Computed values

Within DFT (r2SCAN), tetragonal Na12Ti2SiS12 (space group P-42_1c) (gap: HSE06, wavelength: 589, thickness: 500) is found to have a computed Kane energy at the minimum direct band gap of 0.16 eV.
hexagonal YNi4B (space group P6/mmm) was studied in r²SCAN+rVV10, where its average volume per atom equals 12 Å³/atom.
tetragonal RuBi4I2 (space group I4/m) was studied in r²SCAN+rVV10, averaged at 300 K, where its mean hole effective mass m_h* equals 3.46 m_e.
tetragonal CaRu2Al2B (space group P4/mmm) was studied in r²SCAN+rVV10, where its V_zz(Ca) equals -2.46 10²¹ V/m², its η_Q(Ca) equals 0.00, its highest ⁴³Ca zero-field quadrupole resonance frequency equals 0.52 MHz and its calcium-43 nuclear quadrupole coupling constant equals 2.43 MHz.
cubic RbBa3Bi4O12 (space group Im-3m) was studied in r²SCAN, from the optical spectrum, where its Drude plasma frequency equals 3.79 eV.
hexagonal BaRh3Be2 (space group P6/mmm) was studied in DFT-PBE, where its average volume per atom equals 16 Å³/atom.
Within DFT (r2SCAN), Li2Pt3Al6 (space group P-3m1) is found to have a computed VBM–CBM gap of 0.0 eV.
Within isotropic Eliashberg theory in PBEsol, hexagonal CaRh3B2 (space group P6/mmm) is found to have an isotropic Migdal–Eliashberg critical temperature of 0.0 K.
Within r²SCAN+rVV10, tetragonal MgHfCr4Ga2 (space group P4/mmm) is found to have an average volume per atom of 16 Å³/atom.
Within DFT (r2SCAN), orthorhombic Li2BaPb (space group Pmmn) is found to have an average volume per atom of 29 Å³/atom.
hexagonal Ba2Zn2As2O (space group P-6m2) was studied in r²SCAN with independent particles and r²SCAN's gap, where its high-frequency dielectric constant ε_∞ in the independent-particle approximation equals 9.81 and its difference in optical absorption threshold between polarizations equals 0.93 eV.
Within DFT (r2SCAN), monoclinic KPdPb (space group P2_1/m) is found to have an electrical resistivity at 300 K of 64 micro-ohm cm.
Within DFT-PBEsol, tetragonal La4PoO4Se (space group P4/mmm) (temperature: 300) is found to have a κ_L in the highest-conductivity direction (BTE, PBEsol, 300 K) of 6.32 W/(m K), a lowest directional lattice thermal conductivity at 300 K (PBEsol) of 1.74 W/(m K), an anisotropy factor of κ_lat at T = 300 K (maximum/minimum, PBEsol functional) of 3.6, a PBEsol-BTE mean phonon thermal conductivity at 300 K neglecting phonon-isotope scattering of 4.81 W/(m K), a phonon ⟨Γ/ω⟩ at 300 K (PBEsol, BTE) of 2.3 % and a MFP above which phonons contribute half of κ_L at 300 K from the Boltzmann transport equation with PBEsol of 9.4 nm.
Within PBEsol, fully quasi-harmonic, monoclinic RuP4 is found to have a direction-averaged CLTE (PBEsol, full QHA, T = 300 K) of 5.4 ppm/K.
Within DFT (r2SCAN), Se5S (space group P2/c) is found to have an electron effective mass of 0.40 m_e.
orthorhombic TaNCl2 (space group Imm2) was studied in r²SCAN+rVV10, where its static dielectric constant ε_0 equals 37.
Li4CaN3H3 (space group Imm2) was studied in the Bethe-Salpeter equation (on r²SCAN's bands, from G0W0's gap), where its computed excitation energy of the lowest bright exciton (using the G0W0 quasiparticle gap) equals 3.84 eV.
Within DFT (r2SCAN), trigonal Rb2OTe (space group P31m) is found to have a formation energy of -1.4 eV atom⁻¹.
tetragonal SrTiN2 (space group I-42d) was studied in an independent-particle absorption spectrum (r²SCAN, shifted to HSE06's gap), where its Δn(589 nm) equals 0.125, its index of refraction at 589 nm equals 2.59 and its computed energy of the absorption threshold above the fundamental gap equals 0.06 eV.
tetragonal CaNH (space group I4mm) was studied in r²SCAN+rVV10, where its formation energy equals -0.9 eV atom⁻¹.
Within DFT-PBEsol, orthorhombic LaPt (space group Cmcm) is found to have an electrical resistivity at 300 K of 16 micro-ohm cm.
monoclinic Ag2GaSe2I (space group Cc) was studied in r²SCAN+rVV10, where its electron DOS mass equals 0.14 m_e, its minimum directional electron effective mass equals 0.12 m_e, its electron effective mass in the heaviest direction equals 0.17 m_e, its energy separation to the next conduction band at the CBM equals 1.20 eV, its density of states effective mass of holes m_dh equals 0.94 m_e and its smallest principal effective mass of holes equals 0.30 m_e.
trigonal Ti2(CN2)N2 (space group P-3m1) was studied in DFT (r2SCAN), where its electronic contribution to the dielectric constant equals 9.13.
SnSbSF3 (space group P1) was studied in DFT (r2SCAN), where its average volume per atom equals 21 Å³/atom.
Within DFT (r2SCAN), monoclinic Nd2Ti4O11 (space group C2/c) is found to have an average volume per atom of 12 Å³/atom.
Within r²SCAN+rVV10, orthorhombic Cs2TiO3 (space group Cmce) is found to have a magnetization M of 0.0 μ_B/atom.
Within DFT-PBE, KHg2Sn2 (space group I4/mmm) is found to have an average volume per atom of 32 Å³/atom.
Within DFT (r2SCAN), cubic RbGaH4 (space group F-43m) is found to have a magnetization M of 0.0 μ_B/atom.
Within DFT (r2SCAN), La3SnC (space group Pm-3m) is found to have a logarithmic average phonon frequency ω_log in r2SCAN of 11.9 meV, a r2SCAN London penetration depth λ_L in the clean limit of 88 nm, a superconducting coherence length in the clean limit of 76 nm, a superconducting gap variation over the Fermi surface (r2SCAN) of 95 % and a r2SCAN-calculated λ × mean-squared phonon energy of 283 meV².
Within a learned potential, on a structure that the potential relaxed and DFT didn't, tetragonal Ho5Mg3SiS6 (space group P4/nmm) is found to have a volume of the MLFF-optimized structure without DFT optimization of 19.72 Å³/atom, a MLIP formation energy (MLIP-relaxed structure, no DFT relaxation) of -1.727 eV atom⁻¹ and a MLIP energy above competing phases (MLIP-relaxed structure, no DFT relaxation) of 81 meV/atom.
hexagonal GaGeSe (space group P6_3mc) was studied in r²SCAN+rVV10, where its ρ_calc equals 5.10 g cm⁻³, its signed distance to the hull of all other phases (positive above) equals 8 meV/atom and its cohesive energy per atom equals 3.71 eV atom⁻¹.
Within DFT (r2SCAN), orthorhombic CrNiB2 (space group Amm2) is found to have a maximum atomic magnetic moment μ_max of 0.57 μB, a spontaneous magnetization of 0.22 T, an abs((N_↑ − N_↓)/(N_↑ + N_↓)) at E_F of 23 % and a magnetic energy difference ΔE = E_other − E_FM (lowest-energy other order) of 9.7 meV per magnetic atom.